Simulation summary

At the ωB97M-V/SMD//B3LYP-D4 level, H3PO4 + Ge(OH)3(NHGeF3) → P(O)(OH)2(OGeF3) + Ge(OH)3(NH2) (in water) (1 molar in pure water, molecules treated as undissociated, explicit solvent omitted) (remark: checked against only a few measurements) shows a Gibbs free energy of reaction at 25 °C of 20.4 kJ mol⁻¹ and an electronic reaction energy ΔE of 19.9 kJ mol⁻¹.